Simulation summary

Task: estimate the rVV10 result for Sn4SSeTe2 (Pm).
Answer: cell volume per atom 31 Å3/atom

Task: estimate the DFT (PBEsol) result for Cs3KH3Br (Pmmm).
Answer: G_VRH 6.94 GPa, polycrystalline Young's modulus (Hill) 17.38 GPa, largest normal-mode wavenumber at the simulation cell's Brillouin-zone center 666.7 cm^-1, νH 0.252, polycrystalline P-wave velocity 2.593 km s⁻¹ and aggregate shear-wave velocity VS 1.493 km s⁻¹

Task: estimate the HISS result for Zn₂Au₅Ag (I4/mmm).
Answer: calculated band gap Eg 0.0 eV

Q: What does DFT (PBEsol) give for Zn₅CaTe₆ (P3m1) (remark: doubtful)?
A: The direction-averaged optical dielectric constant is 8.213 and the orientationally averaged refractive index in the long-wavelength limit is 2.866.

Q: What does MACE-MPA-0+D3(BJ) (machine-learned potential) give for InIBr2 (Cm)?
A: The cell volume per atom is 35 Å3/atom.

Task: estimate the rVV10 result for Ga₃NPSb (P3m1) ([0001]–[112̄0] shear strain: +2.25%).
Answer: density of states N(E) averaged over approximately EF ± 0.2 eV 0.169 states/eV per atom

Task: estimate the DFT (PBEsol) result for BiMoN3 (Cmcm) (-1% biaxial strain in the (001) plane).
Answer: elastic strain energy 2.307 meV/atom and average in-plane stress (σxx + σyy)/2 (tensile > 0) -2.709 GPa

Task: estimate the SevenNet-0 (machine-learned potential) result for Pb₄SiGe₃ (P3m1) ((101̄0) biaxial strain, ε = -2.25%).
Answer: minimum optical phonon frequency ω_min at the Γ point (imaginary modes negative) 11.46 cm^-1

Task: estimate the PBEsol+DMFT result for Pb₂RuBaO₆ (R3̄) (at the lattice parameters of CaRuPb₂O₆).
Answer: calculated band gap Eg 0.0 eV

Q: What does GFN1-xTB (tight binding) give for Ge₄SnSi₂C (Pm)?
A: The largest normal-mode wavenumber at the simulation cell's Brillouin-zone center is 512.8 cm^-1.

Q: What does HSE06 hybrid DFT give for B₃As₂Sb (P4̄m2) (at the lattice parameters of B₃P₂Sb) (remark: without LO-TO splitting)?
A: The top zone-centre optical mode is 802 cm^-1.

Q: What does HSE06 hybrid DFT give for wurtzite-derived beryllium silicon nitride (+1.6% biaxial strain parallel to (001), zero out-of-plane strain)?
A: The calculated Eg^dir is 6.729 eV.

Q: What does DFT (PBEsol) give for Ag₂TeI₄ (I4/m)?
A: The minimum optical phonon frequency ω_min at the Γ point (imaginary modes negative) is 34.13 cm^-1, the direction-averaged optical dielectric constant is 7.322 and the orientationally averaged refractive index in the long-wavelength limit is 2.706.

Task: estimate the r2SCAN meta-GGA result for DyIrSi3 (I4mm).
Answer: minimum optical phonon frequency ω_min at the Γ point (imaginary modes negative) 99.89 cm^-1

Task: estimate the MEAM (force field) result for Cr3Si-type PtV₃ (-1.5% [110] uniaxial strain).
Answer: elastic strain energy 1.334 meV/atom and uniaxial stress (tension positive) -2.049 GPa

Task: estimate the r2SCAN meta-GGA result for MgCd3O4 (P-43m) (+0.75% uniaxial strain along [110]).
Answer: minimum optical phonon frequency ω_min at the Γ point (imaginary modes negative) 78.69 cm^-1

Q: What does r2SCAN meta-GGA give for Zn₂SrCs₂SeS₃ (Cm)?
A: The static dielectric constant ε0 is 9.

Q: What does DFT-LDA give for Sn₇Ge (I4̄2m)?
A: The calculated band gap Eg is 0.0 eV.

Q: What does HSE06 hybrid DFT give for Ca3AlN (Pm-3m)?
A: The minimum optical phonon frequency ω_min at the Γ point (imaginary modes negative) is 158.1 cm^-1.

Task: estimate the r2SCAN+SOC result for AlNb₅ (Cmmm).
Answer: density of states N(E) averaged over approximately EF ± 0.2 eV 0.860 states/eV per atom

Task: estimate the DFT (PBEsol) result for WBaS₄ (I4₁/a) (remark: without LO-TO splitting).
Answer: top zone-centre optical mode 479 cm^-1

Task: estimate the HSEsol result for ZrMoNiSi3 (Amm2).
Answer: Debye temperature ΘD from the average sound velocity 495.7 K

Q: What does HSE06 hybrid DFT give for Zn2Cd2STe3 (C2)?
A: The effective mass of electrons is 0.12 mₑ.

Task: estimate the r2SCAN+rVV10 result for MnCd₂I₅Cl (Cm).
Answer: formation energy from the elements -1.1 eV atom⁻¹

Q: What does MACE-MPA-0 (machine-learned potential) give for BiSrKI₆ (P312)?
A: The G_VRH is 2.65 GPa, the polycrystalline Young's modulus (Hill) is 7.16 GPa, the elastic tensor component C11 is 14.43 GPa, the elastic tensor component C12 is 9.12 GPa, the elastic tensor component C13 is 5.24 GPa and the elastic tensor component C33 is 8.38 GPa.

Q: What does mBEEF give for W3Pd (Pm-3n)?
A: The formation energy from the elements is 0.2 eV atom⁻¹.

Task: estimate the r2SCAN meta-GGA result for CoNiCd2 (P4/mmm).
Answer: mass density 9.798 g/cm3, average distance from each atom to its closest neighbor 2.662 Å, cell parameter a 4.310 Å, unit-cell edge length c 3.124 Å and average distance from the Cd site to its 8 nearest neighbors 2.662 Å

Q: What does DD-r2SCANH give for Be₄CdS₄Se (I4̄m2)?
A: The calculated band gap Eg is 4.4 eV.

Q: What does DFT (PBEsol) give for B₃Al₃P₂Sb₄ (P3m1)?
A: The minimum optical phonon frequency ω_min at the Γ point (imaginary modes negative) is -33.46 cm^-1.

Q: What does TPSS give for BeCN₂ (I4̄m2)?
A: The effective mass of electrons is 0.73 mₑ.

Task: estimate the r2SCAN meta-GGA result for Ga₃In₂NAs₄ (R3m) ((0001) biaxial strain, ε = +1%).
Answer: calculated band gap Eg 0.0 eV

Q: What does r2SCAN meta-GGA give for Nb₂InLuO₈ (Cm)?
A: The cell parameter a is 13.24 Å, the cell length b is 3.925 Å, the unit-cell edge length c is 7.019 Å, the mass density is 5.744 g/cm3, the average distance from each atom to its closest neighbor is 1.951 Å and the conventional unit cell angle β is 106.9 °.